Calculated properties

formula & symmetry & system & functional & density of states within about 0.4 eV of the Fermi level [states/eV per atom] \\
\hline
CuIn2 & I41/acd & - & HSEsol & 0.259 \\
SrAu2Zn2 & I4/mmm & Cd substituting for Zn, 10% Cd & GGA-PBEsol & 0.407 \\